Computed values

Task: estimate the r2SCAN result for a (001) slab of Lu₂Ta₁₅Rh₃ (P4/mmm).
Answer: surface energy per unit area 1.85 J/m2

Q: What does r2SCAN give for a (110) slab of LaAuBi (F4̄3m)?
A: The surface energy per unit area is 0.54 J/m2.

Task: estimate the r2SCAN+rVV10 result for the (112) surface of YH (P42/mmc).
Answer: surface energy per unit area 1.32 J/m2

Q: What does r2SCAN+rVV10 give for a (201̄) slab of RaBeSe₂ (C2/m)?
A: The surface energy per unit area is 0.38 J/m2.

Task: estimate the PBE result for a (0001) slab of SrNb₂CN₂ (P3̄m1).
Answer: surface energy per unit area 1.10 J/m2

Q: What does r2SCAN give for the (101) surface of PrRhGe3 (I4mm)?
A: The surface energy per unit area is 1.16 J/m2.

Q: What does r2SCAN give for the (0001) surface of ScTi2As3Se6 (P-31m)?
A: The surface energy per unit area is 0.06 J/m2.

Task: estimate the r2SCAN result for the (21-31) surface of La3Ni2IrAl3 (P-62m) (no spin).
Answer: surface energy per unit area 1.19 J/m2

Q: What does r2SCAN+rVV10 give for a (101̄2) slab of SrCd₂I₆ (P3̄1m)?
A: The surface energy per unit area is 0.14 J/m2.

Q: What does PBE give for the (110) surface of ThSi (Pnma)?
A: The surface energy per unit area is 1.27 J/m2.

Task: estimate the PBE result for a (111) slab of Cu3Au-type La₃In.
Answer: surface energy per unit area 0.73 J/m2

Task: estimate the r2SCAN+rVV10 result for a (110) slab of Hf₂RePd (Fm3̄m).
Answer: surface energy per unit area 2.40 J/m2